Simulation summary

With r²SCAN, we obtain for the As$_{N}$ defect (site 5 of 6) in trigonal Al$_{3}$GaSc$_{2}$N$_{6}$ [P3m1] (1 out of 24) (remark: doubtful: it includes the strain energy of another functional's geometry) a ΔE$_{sub}$ of 6.4 eV.

Calculations on the F$_{O}$ defect in cubic SnYBa$_{2}$O$_{6}$ [Fm-3m] (1 out of 18) with SevenNet-0 (machine-learned potential) yield a ΔE$_{sub}$ of -3.2 eV.

With r²SCAN, we obtain for the Sb$_{Pb}$ defect in orthorhombic PbCuYS$_{3}$ [Pnma] (1 out of 8) (remark: doubtful: the cells may differ in a second way, such as a distortion that only some of them made, so their differences needn't come from the stated change) a ΔE$_{sub}$ of 2.1 eV.

Calculations on the Ge$_{Ta}$ defect in monoclinic TaKO$_{3}$ [C2/m] (1 out of 6) with PET-OMat-S (machine-learned potential) yield a ΔE$_{sub}$ of 6.3 eV.

With r2SCAN+rVV10, we obtain for the Cr$_{Mn}$ defect in cubic Mn$_{2}$W [Fd-3m] (1 out of 16) a ΔE$_{sub}$ of 0.1 eV.

With WC, we obtain for the Mg$_{Cu}$ defect in orthorhombic CuLaSrTe$_{3}$ [Cmcm] (1 out of 6) (remark: doubtful: it includes the strain energy of another functional's geometry) a ΔE$_{sub}$ of -0.7 eV.

Calculations on the Rh$_{Ir}$ defect (next to 4 Ir and 8 Nb) in tetragonal ZnIr$_{4}$Nb$_{3}$ [P4/mmm] (1 out of 16) with GGA-PBEsol yield a ΔE$_{sub}$ of 0.2 eV.

With r²SCAN, we obtain for the P$_{C}$ defect (site 2 of 4) in monoclinic MoNbZr$_{6}$C$_{8}$ [C2/m] (1 out of 24) (remark: doubtful: the cells may differ in a second way, such as a distortion that only some of them made, so their differences needn't come from the stated change) a ΔE$_{sub}$ of 0.2 eV.

Calculations on the Cl$_{Se}$ defect in rhombohedral ordered InTe$_{0.5}$Se$_{0.5}$ [R-3m] (1 out of 7) with GGA-PBEsol yield a ΔE$_{sub}$ of -0.2 eV.

With r²SCAN, we obtain for the Ca$_{Mg}$ defect (site 1 of 2) in rhombohedral RhMg$_{2}$Sr [R3m] (1 out of 16) a ΔE$_{sub}$ of 0.3 eV.

With MACE-MPA-0 (machine-learned potential), we obtain for Ag substituting for Ru (next to 11 Cu and 1 Ru) in Ru3Cu8 [C2/m] (1 in 9) a ΔE$_{sub}$ of -0.5 eV.

With LDA, we obtain for the Sb$_{W}$ defect in trigonal ordered W$_{0.5}$Mo$_{0.5}$SeTe [P-3m1] (1 out of 6) (remark: doubtful: it includes the strain energy of another functional's geometry) a ΔE$_{sub}$ of 2.9 eV.

Calculations on the Bi$_{Se}$ defect (4-fold site) in tetragonal NaSe$_{2}$ [I-42d] (1 out of 32) with GGA-PBEsol yield a ΔE$_{sub}$ of 0.8 eV.

With GGA-PBEsol, we obtain for the Br$_{Se}$ defect (site 1 of 2) in rhombohedral ordered Hg$_{0.4}$Zn$_{0.6}$S$_{0.6}$Se$_{0.4}$ [R3m] (1 out of 8) a ΔE$_{sub}$ of 0.2 eV.

With PET-OMat-S (machine-learned potential), we obtain for the Zn$_{Ga}$ defect (site 1 of 3) in orthorhombic Ga$_{4}$InCu$_{3}$Y$_{2}$ [C222] (1 out of 12) a ΔE$_{sub}$ of 0.4 eV.

Calculations on the Sn$_{Sb}$ defect (next to 4 Ga) in orthorhombic ordered Ga$_{0.75}$Al$_{0.25}$Sb [Amm2] (1 out of 16) with GGA-PBEsol yield a ΔE$_{sub}$ of 0.6 eV.

Calculations on Ga substituting for B in Tl3BO3 [P63/m] (1 in 4) with MACE-MPA-0 (machine-learned potential) yield a ΔE$_{sub}$ of 2.5 eV.

With HSE, we obtain for Sn substituting for Bi (site 1 of 2) in Sc4AsSbBi2 [P2/m] (1 in 8) (remark: doubtful: it includes the strain energy of another functional's geometry) a ΔE$_{sub}$ of 0.9 eV.

Calculations on Pb substituting for In in MgIn2SnAs4 [I-42m] (1 in 10) with r²SCAN yield a ΔE$_{sub}$ of 1.4 eV.

Calculations on Si substituting for Al in La5Ag4Al [P4/mmm] (1 in 4) with GGA-PBEsol yield a ΔE$_{sub}$ of -0.5 eV.

With r2SCAN+rVV10, we obtain for Pt substituting for Pd in SrMgPdAg [R3m] (1 in 8) a ΔE$_{sub}$ of -0.5 eV.

Calculations on Cd substituting for Bi in a sheet of Bi2Sb2S3Te3 (1 in 4) with PET-OMat-S (machine-learned potential) yield a ΔE$_{sub}$ of -0.1 eV.

Calculations on Sn substituting for Sb (site 3 of 3) in Ga6AlAsSb6 [Imm2] (1 in 12) with LDA (remark: doubtful: it includes the strain energy of another functional's geometry) yield a ΔE$_{sub}$ of 0.7 eV.

Calculations on Ni substituting for Zn in Mg2LaZn3 [P6/mmm] (1 in 18) with r2SCAN+rVV10 (remark: doubtful) yield a ΔE$_{sub}$ of 0.4 eV.